DFT results

We ran PBE+D3(BJ) on Cd2 Hg1 Mg2 S5 (R3m, rhombohedral) and found that its hole mass (harmonic mean over directions) is 0.359 m_e.
We ran LDA on perovskite magnesium metagermanate ((001)-plane biaxial strain: -0.5%) and found that its energy relative to the unstrained cell is 0.654 meV/atom and its mean in-plane stress, positive in tension is -2.341 GPa.
When Mg2 Sc1 V1 (Pmmm, orthorhombic) (FM spin arrangement) is calculated with GGA-PBEsol, the density of states within about 0.4 eV of the Fermi level is 0.975 states/eV per atom, the spin polarisation near the Fermi level is 3.61 % and the largest spin moment on one atom is 2.267 μB.
When Al2 O6 Pb1 Sn1 (Fm-3m, cubic) is calculated with PET-OMat-S (machine-learned potential), the longitudinal speed of sound in a polycrystal is 5.897 km/s, the transverse speed of sound in a polycrystal is 3.260 km/s and the elastic Debye temperature is 488.3 K.
When Ge1 O7 Sc2 Si1 (Cm, monoclinic) is calculated with MACE-MPA-0+D3(BJ) (machine-learned potential), the energy of formation is -3.08 eV per atom.
We ran PET-OMAD-S+D3(BJ) (machine-learned potential) on Ge3 N8 Zr3 (P-6, hexagonal) and found that its energy of formation is -0.79 eV per atom.
We ran RPBE on Ba2 La1 O6 Ru1 (R-3, rhombohedral) (pressurized to 5 GPa) and found that its net moment is 0.30 μB per atom.
When Al3 As2 Sb1 (I-4m2, tetragonal) is calculated with GGA-PBEsol (remark: without LO-TO splitting), the top optical phonon is 366 cm⁻¹.